Relaxed structures from a DFT study of an O vacancy holding one H in amorphous In-Si-Zn oxide (In:Si:Zn = 3:1:2)

They can include metastable forms and reference structures, such as a clean host or a free molecule. Learned potentials proposed many of the starting structures, and made any amorphous part.

A periodic cell (HIn30O84Si10Zn20, charge +1), relaxed in r2SCAN:
145
Lattice="12.1843 0 0 0 12.1843 0 0 0 12.1843" pbc="T T T"
Zn 9.888 10.873 0.214
In 6.481 3.707 0.381
Zn 6.693 9.575 0.482
O 10.571 6.947 0.644
In 3.624 8.159 0.69
O 5.787 11.334 0.766
In 3.632 11.41 0.845
Zn 3.574 2.332 0.872
O 0.705 2.544 0.995
O 1.547 8.253 1.144
O 8.418 10.053 1.215
O 1.486 10.946 1.215
O 7.287 7.578 1.257
O 5.517 2.224 1.542
Zn 9.164 8.171 1.49
O 10.736 12.168 1.503
In 0.588 0.578 1.58
O 8.544 1.474 1.672
O 1.441 5.515 1.837
O 3.696 3.981 1.971
O 3.959 6.66 2.02
O 2.803 0.902 2.102
O 10.004 4.449 2.134
In 12.173 7.386 2.164
Zn 6.558 0.811 2.26
O 6.972 4.483 2.289
Si 2.974 5.363 2.334
O 3.826 9.729 2.299
In 0.151 3.934 2.379
Si 9.82 0.836 2.543
O 10.673 8.867 2.509
Zn 7.083 6.369 2.686
Zn 8.441 3.241 2.877
Zn 8.084 10.653 2.959
O 10.703 2.043 3.175
In 1.839 10.227 3.207
Si 10.064 5.39 3.515
O 11.628 5.825 3.519
In 5.384 3.521 3.559
O 8.944 6.548 3.558
O 6.498 11.611 3.605
O 0.701 12.036 3.792
O 9.221 12.107 3.751
O 7.12 2.235 3.899
O 3.002 5.498 3.96
Zn 4.116 7.132 3.997
O 0.666 8.714 3.992
In 4.896 10.379 4.026
O 0.928 2.983 4.111
In 2.479 1.169 4.197
O 6.032 6.78 4.304
In 10.601 9.402 4.443
O 8.384 9.442 4.473
O 3.161 11.291 4.597
O 9.794 4.303 4.697
O 3.779 2.744 4.756
O 3.534 8.53 5.136
In 11.138 2.663 5.171
In 7.723 0.772 5.26
In 2.013 4.301 5.377
Si 5.989 5.55 5.418
Zn 8.572 7.05 5.458
Zn 12.087 11.823 5.546
O 5.944 9.523 5.584
O 10.443 7.77 5.709
In 1.507 8.067 5.75
Si 7.552 9.699 5.851
O 7.516 5.45 6.046
O 10.802 10.591 6.095
O 9.19 2.089 6.182
O 5.859 0.899 6.278
O 2.114 6.185 6.253
O 2.507 0.991 6.414
Zn 8.949 4.206 6.532
O 7.707 11.162 6.538
O 11.751 1.212 6.57
O 0.101 3.878 6.616
O 5.075 6.208 6.694
Zn 2.754 11.264 6.677
In 4.363 2.247 6.797
O 7.958 8.421 6.771
In 4.675 8.45 6.947
O 1.431 9.884 6.869
H 6.875 3.402 7.141
O 2.82 3.627 7.319
Si 10.79 7.442 7.254
O 10.155 5.965 7.373
O 0.214 7.52 7.471
In 1.165 2.19 7.606
O 6.203 3.511 7.825
In 5.827 11.742 7.849
O 4.146 10.515 7.874
Zn 10.369 10.492 7.956
In 10.118 1.64 8.105
In 2.849 5.723 8.06
Zn 5.962 5.467 8.312
O 9.349 3.66 8.387
In 11.403 4.708 8.477
O 10.254 8.428 8.475
O 3.164 7.924 8.582
O 5.928 8.747 8.62
In 1.261 8.85 8.705
O 4.82 1.373 8.761
O 8.229 0.928 8.853
In 7.969 8.408 8.886
O 11.26 12.067 8.904
O 8.748 10.472 9.025
O 11.874 2.733 9.142
O 1.695 0.805 9.16
Zn 6.615 2.182 9.241
O 1.154 5.342 9.258
O 7.284 6.315 9.322
O 4.318 5.156 9.375
Zn 8.62 4.946 9.637
Si 8.141 11.746 9.787
Si 0.457 12.09 9.808
In 4.426 9.278 9.89
O 0.969 10.518 9.905
O 6.502 11.502 9.911
Zn 3.352 1.548 10.028
O 10.347 5.795 10.131
O 0.637 7.55 10.59
Si 1.122 5.953 10.783
In 10.5 7.822 10.778
Si 3.895 4.856 10.926
O 8.412 8.218 10.916
O 3.353 3.342 11.129
O 6.913 2.141 11.167
In 12.179 2.687 11.224
O 8.829 12.059 11.216
O 0.236 0.529 11.298
O 2.712 5.988 11.296
Zn 5.86 0.484 11.52
In 6.906 6.774 11.483
O 3.134 9.747 11.477
O 0.219 4.898 11.631
O 8.02 4.925 11.647
O 5.403 8.361 11.627
O 11.07 9.637 11.587
O 3.902 0.762 11.672
O 10.187 2.983 11.67
Zn 8.815 1.714 11.839
O 5.236 5.218 11.783
In 0.911 9.608 11.873
In 10.111 5.002 12.17

A periodic cell (HIn30O84Si10Zn20, charge +1), relaxed in HSE06:
145
Lattice="12.1843 0 0 0 12.1843 0 0 0 12.1843" pbc="T T T"
In 10.102 5.014 0.005
Zn 9.868 10.886 0.199
In 6.435 3.693 0.341
Zn 6.67 9.498 0.475
O 5.645 11.125 0.602
O 10.528 6.96 0.665
In 3.562 8.034 0.725
In 3.57 11.3 0.743
Zn 3.6 2.247 0.899
O 0.683 2.491 1.006
O 1.496 8.136 1.139
O 5.611 1.951 1.152
O 8.397 10.053 1.199
O 1.46 10.872 1.195
O 7.269 7.561 1.251
Zn 9.134 8.19 1.495
O 10.738 12.152 1.528
In 0.596 0.523 1.568
O 8.601 1.539 1.688
O 1.613 5.3 1.896
O 2.776 0.841 2.098
O 3.948 3.874 2.059
O 9.994 4.423 2.14
O 4.008 6.58 2.072
In 12.087 7.456 2.19
O 6.897 4.431 2.273
O 3.773 9.653 2.306
Zn 6.593 0.995 2.415
In 0.196 3.885 2.391
Si 3.121 5.217 2.407
Si 9.854 0.864 2.554
O 10.614 8.896 2.568
Zn 7.085 6.327 2.666
Zn 8.422 3.27 2.81
Zn 8.11 10.698 2.932
O 10.784 2.029 3.182
In 1.855 10.265 3.227
O 11.658 5.815 3.434
Si 10.095 5.362 3.508
O 6.511 11.648 3.542
O 8.957 6.5 3.551
In 5.429 3.681 3.823
O 9.2 12.165 3.753
O 7.101 2.278 3.915
In 4.942 10.407 3.889
O 0.738 11.997 3.863
O 3.173 5.367 4.04
Zn 4.131 7.115 4.03
O 0.658 8.751 3.975
O 0.972 2.967 4.133
In 2.486 1.176 4.179
O 6.081 6.818 4.309
O 8.374 9.468 4.458
In 10.582 9.483 4.476
O 3.256 11.317 4.546
O 9.894 4.3 4.714
O 3.847 2.673 4.771
In 11.174 2.579 5.179
O 3.495 8.482 5.178
In 7.758 0.812 5.306
In 1.968 4.304 5.405
Zn 8.587 7.121 5.413
Si 6.066 5.644 5.471
O 5.919 9.532 5.481
O 10.432 7.82 5.721
In 1.487 8.103 5.716
Si 7.511 9.72 5.814
Zn 0.139 11.666 5.784
O 7.583 5.51 6.075
O 10.763 10.634 6.121
O 9.236 2.092 6.175
O 1.988 6.193 6.245
O 5.933 0.979 6.345
O 2.509 1.017 6.395
Zn 9.039 4.263 6.52
O 7.661 11.17 6.51
O 11.787 1.165 6.595
O 0.094 3.829 6.633
Zn 2.915 11.307 6.564
O 5.115 6.279 6.697
O 1.393 10.089 6.705
In 4.349 2.257 6.807
O 7.89 8.453 6.755
In 4.7 8.509 6.922
H 6.858 3.494 7.15
O 2.806 3.661 7.301
Si 10.81 7.497 7.26
O 10.303 5.982 7.36
O 0.226 7.739 7.456
In 1.166 2.184 7.611
O 6.182 3.558 7.829
O 4.192 10.518 7.781
In 5.823 11.782 7.873
Zn 10.28 10.513 7.958
In 10.147 1.651 8.1
In 2.747 5.769 8.052
O 9.377 3.684 8.37
Zn 5.899 5.487 8.351
In 11.399 4.686 8.518
O 3.094 7.997 8.518
O 10.195 8.421 8.479
O 5.882 8.707 8.649
In 1.313 9.094 8.572
O 4.776 1.406 8.735
O 8.278 0.938 8.821
In 7.936 8.406 8.876
O 11.241 12.063 8.919
O 8.687 10.475 9.038
O 1.667 0.807 9.158
Zn 6.607 2.167 9.195
O 11.884 2.73 9.169
O 1.11 5.374 9.289
O 7.274 6.299 9.325
O 4.226 5.234 9.358
Zn 8.614 4.934 9.656
Si 8.123 11.785 9.782
Si 0.429 12.116 9.82
O 0.954 10.546 9.93
O 6.491 11.604 9.887
Zn 3.337 1.544 10.029
In 4.4 9.105 9.951
O 10.328 5.791 10.156
O 0.573 7.539 10.647
Si 1.079 5.973 10.824
In 10.466 7.817 10.779
Si 3.847 4.864 10.907
O 8.375 8.205 10.899
O 6.964 2.196 11.078
O 3.324 3.352 11.112
O 8.829 12.082 11.205
O 0.209 0.543 11.305
In 12.161 2.69 11.252
O 2.68 5.999 11.315
In 6.904 6.743 11.478
O 3.069 9.602 11.464
O 5.323 8.203 11.643
O 11.047 9.616 11.603
Zn 5.83 0.579 11.689
O 3.8 0.714 11.658
O 10.182 3.013 11.664
O 0.205 4.899 11.675
O 8.008 4.928 11.681
O 5.212 5.188 11.731
Zn 8.8 1.746 11.81
In 0.88 9.499 11.858
